Calculated properties

Crystal, Space group, Case, Theory, Remark, Result
GaN (gallium(III) nitride), "P6_3mc, hexagonal", "Cr on Ga's site at the perfect basal screw dislocation, Burgers vector 1/3⟨11-20⟩, line along ⟨11-20⟩, core structure: shuffle set, in the middle of a six-membered ring, one defect per 12.7 Å of line", r2SCAN, this method missed its lab check in Si, "defect–dislocation interaction energy at E_F = E_g/2 above the VBM, attraction counted as positive, charge 0 at the core and +1 in bulk 0.47 eV; defect–dislocation interaction energy at defect charge q = +1, with attraction counted as positive 0.34 eV; defect–dislocation interaction energy at defect charge q = 0, with attraction counted as positive 1.10 eV"
amorphous oxide of Ga and Zn in the atomic ratio 2:1, -, "Ga atom (bonded to 4 O at 1.81 to 1.91 Å) (the lower in coupling of 2 such), sample 7, generated by quenching, no defect introduced", LAK on r2SCAN geometries, such values missed their lab check; a learned potential made the glass, C_Q (e²qQ/h) of ⁷¹Ga -21.6 MHz